Calculated properties

Crystal  Space group  Method  Remark  Mean electron effective mass [m_e]
Sc2O2Se  I-4m2  DFT (r2SCAN)  -  0.27
TaNb2PO10  P-4  DFT (PBE)  doubtful  1.63